Calculated properties

| compound | symmetry | case | method | remark | result |
|---|---|---|---|---|---|
| platinum nickel silicide (PtNi<sub>3</sub>Si<sub>4</sub>) | No. 11 | (001) surface, 11.3 Å slab | HSE06 | - | theoretical E<sub>gap</sub> 0.00 eV |
| intermetallic LaRhGa<sub>3</sub> | No. 107 | (100) surface, 6.4 Å slab | r2SCAN+SOC | doubtful: it includes the strain energy of another functional's geometry | surface formation energy 1.21 J/m^2 |
| magnesium titanium tantalum oxide (MgTiTa<sub>2</sub>O<sub>8</sub>) | No. 5 | neutral Ti antisite on the Ta site (8-fold site), 24-atom simulation cell, with respect to the elemental phases | PBEsol | - | E<sub>f</sub> 2.43 eV |
| intermetallic RuRh<sub>2</sub> | No. 139 | - | PET-OMAD-S (machine-learned potential) | - | E<sub>form</sub> 0.02 eV atom⁻¹ |